{"compound": "orthorhombic GeSi5", "space_group": "C222", "method": "DFT-PBEsol", "hole mass (harmonic mean over directions) [m_e]": 0.202}
{"compound": "orthorhombic Rb2SnSb2", "space_group": "Ibam", "method": "DFT (LDA)", "energy of formation [eV/atom]": -0.35}
{"compound": "monoclinic Sc3AlN4", "space_group": "P2/m", "method": "PET-OMAD-S (machine-learned potential)", "energy relative to the P21/m order [meV/atom]": 24.24}
{"compound": "trigonal SnSi4C", "space_group": "P3m1", "system": "biaxially strained by -2% in the (0001) plane", "method": "hybrid DFT (HSE06)", "calculated band gap [eV]": 0.00}
{"compound": "TaNb3P8", "space_group": "P1", "method": "GAM", "remark": "doubtful: it relaxed to a cell whose proportions differ from the given one's by over 8%", "energy of formation [eV/atom]": -0.38}
{"compound": "monoclinic Li4Sr4As3P", "space_group": "Pm", "system": "at a pressure of 3 GPa", "method": "hybrid DFT (HSE06)", "calculated smallest direct gap [eV]": 1.643, "hole mass (harmonic mean over directions) [m_e]": 0.327}
{"compound": "rhombohedral GeZr6C6Sn", "space_group": "R3m", "method": "MACE-MPA-0 (machine-learned potential)", "remark": "without LO-TO splitting", "top optical phonon [cm-1]": 611}
{"compound": "tetragonal Zr2Co2Sn", "space_group": "P4/mbm", "system": "under uniaxial strain of -1.5% in the [001] direction", "method": "MACE-MPA-0 (machine-learned potential)", "volume [Å³/atom]": 16.8}
{"compound": "monoclinic AgAsSe", "space_group": "P21/m", "method": "DFT-PBEsol", "energy of formation [eV/atom]": -0.02}
{"compound": "BaMnAs2O8", "space_group": "C2/m", "method": "DFT (r2SCAN)", "volume [Å³/atom]": 14.0}
{"compound": "orthorhombic Mg5Pt3", "space_group": "Cmmm", "method": "PET-MAD-S 1.6 (machine-learned potential)", "shear modulus (Hill average) [GPa]": 34.68, "Young's modulus (Hill average) [GPa]": 92.02, "Poisson's ratio (Hill average)": 0.327, "longitudinal speed of sound in a polycrystal [km/s]": 3.891, "transverse speed of sound in a polycrystal [km/s]": 1.974, "elastic Debye temperature [K]": 258.8}
{"compound": "cubic MnCo7", "space_group": "Fm-3m", "method": "DFT (LDA)", "density of states within about 0.2 eV of the Fermi level [states/eV per atom]": 1.756, "spin polarisation near the Fermi level [%]": 11.97, "largest spin moment on one atom [μB]": 1.359}
{"compound": "fcc Sn", "method": "DFT (r2SCAN)", "remark": "doubtful: the k-mesh, or the interpolation on it, may be too coarse", "energy relative to the I4/mmm structure [meV/atom]": 22.12}
{"compound": "orthorhombic VRe", "space_group": "Imma", "method": "hybrid DFT (HSE06)", "volume [Å³/atom]": 13.7}
{"compound": "tetragonal Ag2CuNTe4", "space_group": "I-4", "method": "r²SCAN+SOC", "volume [Å³/atom]": 25.5}
{"compound": "orthorhombic PdCuAuIn", "space_group": "Pmmm", "system": "at a pressure of 1.5 GPa", "method": "DFT (r2SCAN)", "lattice constant a [Å]": 3.854, "lattice constant b [Å]": 3.962, "lattice constant c [Å]": 4.166, "density [g/cm³]": 12.58, "mean distance to the nearest neighbour [Å]": 2.763, "shortest distance from Pd to its first shell of neighbours [Å]": 2.763}